| compound | space group | system | theory | remark | result |
|---|---|---|---|---|---|
| amorphous indium gallium zinc oxide with an atomic ratio of In:Ga:Zn = 5:1:3 | - | O atom (bonded to 4 In; 3.61 Å from the defect) at interstitial H (charge -1; as a hydroxyl; nearest metals Zn at 2.7 Å, In at 2.8 Å, In at 2.8 Å, In at 2.8 Å and Zn at 2.9 Å) | LAK on r2SCAN geometries | such values missed their lab check; a learned potential made the glass; it may ionize in a larger cell; metals trap two of the electrons, and in HSE06 such forms are almost never as stable as charge +1; includes a lasting rearrangement of the glass | quadrupole coupling C_Q of ¹⁷O 1.75 MHz |
| 4H-carborundum | - | Na at the Si position (Na$_{\mathrm{Si}}$), 4H phase, k-type Si position, uncharged, 3 unpaired e⁻, defect conc. 1E20/cm3 | r2SCAN + T-matrix and Boltzmann transport | this method missed its lab check; leaves out scattering by the defect's spin or reorientation; the change in the bonds probably reaches beyond the atoms calculated | lattice thermal conductivity at 300 K (perpendicular to c) 186 W/(m K); lattice thermal conductivity at 300 K (along c) 162 W/(m K) |
| freestanding (001)-oriented ZrO$_{2}$ thin film 6 cation layers thick, cut from the ferroelectric orthorhombic Pca2_1 phase | - | polar direction c, strained +3% along both in-plane directions, compensating ions added per 28 Å² cell: 1 OH⁻ on the positive side, 1 H⁺ on the negative side | one-shot HSE06 on r2SCAN+rVV10 orbitals and geometries | not checked against measurements; includes the effect of the field from its faces' net charge | excess energy per surface area (mean of both faces, relative to the equally strained crystal and free H2O at 0 K) 1.151 J/m²; energy relative to the bulk monoclinic (P21/c) phase without strain and free H2O at 0 K 482.4 meV per cation |
| gas-phase reaction Si(iBu)(NMe2)3 → Si(NMe2)3 + iBu | - | - | a collision-limit estimate on ωB97M-V//PBE0-D3(BJ) | not checked against measurements | log10 of an upper bound on the high-pressure rate constant in s⁻¹ (200 °C) -20.5; log10 of an upper bound on the high-pressure rate constant in s⁻¹ (300 °C) -13.2; log10 of an upper bound on the high-pressure rate constant in s⁻¹ (400 °C) -8.0 |
| Hf$_{2}$Si$_{2}$O$_{5}$N$_{2}$ (amorphous) | - | reaction Si-N + H2O → Si-OH + H-N of one molecule with one Si-N bond, at one 1.78 Å bond picked for a low transition state and for a low product, with the attacked Si bonded to 3 O and 1 N, and the leaving N to 3 Si at angles of 116° and 120° to the bond, at the transition state | r2SCAN+rVV10 | a learned potential made the glass | Bader charge of the attacked Si 3.20 e; Bader charge of the leaving N -2.21 e; Bader charge of the molecule's O -1.46 e; Bader charge of the transferred H 0.68 e |
| gas-phase DEA reaction FeS$_{2}$ + e⁻ → FeS⁻ + S | - | - | ωB97M-V//ωB97X-D3(BJ) | not checked against measurements; a ground state's spin is unsure; spin-contaminated | thermochemical threshold energy at 0 K 1.16 eV |
| W(110) (clean surface) | - | C atom (in C2H5; bonded to 3 H and C, and to W of the surface) of reacted ZnEt2 (split into C2H5Zn (on W) and C2H5 (on W)), surface coverage 0.88 nm⁻² | r2SCAN+rVV10 | other products may be lower | shortest bond length C-H 1.09 Å; longest bond length C-H 1.15 Å; bond length C-C 1.52 Å; bond length C-W (to the surface) 2.52 Å; height above the adsorbate-free surface's top heavy atom 2.6 Å |
| gaseous SiH3(vinyl) | - | name: vinylsilane | ωB97M-V//ωB97X-D3(BJ) | - | C 2p share of the orbital emptied by vertical ionization 85 %; H 1s share of the orbital emptied by vertical ionization 11 %; root-mean-square radius of the orbital emptied by vertical ionization 1.6 Å |
| K2Ni12As7 | P-6 | r2SCAN structure | PBEsol | - | mean Fermi velocity 2.56 ×10⁵ m/s |
| an isolated pair of neutral Ge and Ru atoms | - | lowest electronic state found, head-on collision, by centre-of-mass energy | scalar-relativistic LDA | not checked against measurements | distance of closest approach (at 1000 eV) 0.619 Å; distance of closest approach (at 3000 eV) 0.4476 Å |
| beta-trisilicon tetranitride | - | Pt at the Si position (Pt$_{\mathrm{Si}}$), charge state -3, total spin 1/2, approximate point group C1 | r2SCAN on HSE06 geometries | - | net spin on all the N atoms 0.36 electrons; net spin on all the Pt atoms 0.58 electrons; net spin on all the Si atoms 0.06 electrons |
| gas-phase reaction [Y(SiMe3)3]2 → 2 Y(SiMe3)3 | - | - | ωB97M(2)//PBE0-D3(BJ) | not checked against measurements | dissociation enthalpy at 298 K 380.7 kJ/mol |